crystal	space group	system	functional	result	experiment
orthorhombic In1 Mg2 N4 Sb1	Pmn2_1	Au substituting for Mg (AuMg), sublattice concentration 1/8	r2SCAN meta-GGA	lattice constant a 6.841 Å; lattice parameter b 5.969 Å; c 5.540 Å; mean distance between the dopant and its 4 nearest neighbours 2.302 Å; volume change per atom 1.514 %	-
Ta3NbO10	Cm	N substituting for O (site 8 of 8), 10% N	r2SCAN meta-GGA	lattice constant a 7.664 Å; lattice parameter b 7.743 Å; c 6.899 Å; mean distance between the dopant and its 2 nearest neighbours 1.950 Å; volume change per atom 1.241 %	-
orthorhombic Al1 Pd2 Sr1	Pmmn	-	r2SCAN meta-GGA	lattice constant a 4.299 Å; lattice parameter b 6.922 Å; c 5.957 Å; calculated density 6.135 g/cm3; mean distance to the closest neighbouring atom 2.722 Å; shortest interatomic contact 2.547 Å	-
tetragonal In1 Ir4 Se8	I-4m2	-	r2SCAN meta-GGA	lattice constant a 7.516 Å; c 10.63 Å	-
hexagonal C2 N3 Nb4 W1	P-6m2	-	r2SCAN meta-GGA	lattice constant a 2.966 Å; c 14.39 Å	-
SrCu3Ge2	C2/m	-	r2SCAN meta-GGA	lattice constant a 15.71 Å; lattice parameter b 4.072 Å; c 7.254 Å; calculated density 6.640 g/cm3; mean distance to the closest neighbouring atom 2.557 Å; conventional-cell β 114.1 °	-
rhombohedral C1 Hf2 Sn1	R3m	-	r2SCAN meta-GGA	lattice constant a 3.317 Å; c 21.85 Å; calculated density 11.67 g/cm3; mean distance to the closest neighbouring atom 2.472 Å; shortest interatomic contact 2.266 Å	C1 Hf2 Sn1 (P63/mmc): density = 11.8 g/cm³ (theoretical density from lattice parameters)
cubic Pd1 Zn7	Fm-3m	Al substituting for Zn (AlZn) (next to 12 Zn), sublattice concentration 1/28	r2SCAN meta-GGA	lattice constant a 7.647 Å; mean distance between the dopant and its 12 nearest neighbours 2.701 Å; volume change per atom 0.386 %	-
cubic Al1 Cl6 Cs2 Li1	Fm-3m	Cd substituting for Al (CdAl), sublattice concentration 1/4	r2SCAN meta-GGA	lattice constant a 10.17 Å; mean distance between the dopant and its 6 nearest neighbours 2.652 Å; volume change per atom 2.670 %	-
monoclinic Ag4 Cu1 In1	Cm	-	r2SCAN meta-GGA	lattice constant a 14.63 Å; lattice parameter b 2.990 Å; c 10.05 Å	-
Al2SiO5	Pnnm	Cu substituting for Si, 1 in 4	HSE06 hybrid DFT	lattice constant a 7.804 Å; lattice parameter b 7.991 Å; c 5.594 Å; mean distance between the dopant and its 4 nearest neighbours 1.803 Å; volume change per atom 2.049 %	-
triclinic Cd2 Hg2 Se3 Te1	P1	Ag substituting for Hg (AgHg) (next to 2 Se and 2 Te), sublattice concentration 1/8	r2SCAN meta-GGA	lattice constant a 4.361 Å; lattice parameter b 7.669 Å; c 7.680 Å; mean distance between the dopant and its 4 nearest neighbours 2.674 Å; volume change per atom -0.976 %	-